Compound; System; Method; Distance between the central Si and the leaving Ge [angstrom]; Imaginary frequency magnitude [1/cm]
the second transition state in the aqueous cleavage of the Si-Ge bond of SiH(OH)2-GeH3 (a cluster model of SiGe) by HF; "3 further explicit waters, etchant at 1 mol/L, associative path; at this point: Si-Ge breaks"; B3LYP-D4/C-PCM; 3.220; 52
the second transition state in the aqueous cleavage of the Si-Ge bond of SiH(GeH3)(OH)-GeH3 (a cluster model of SiGe) by F⁻; "3 further explicit waters, etchant at 1 mol/L, associative path; at this point: Si-Ge breaks"; B3LYP-D4/C-PCM; 3.047; 61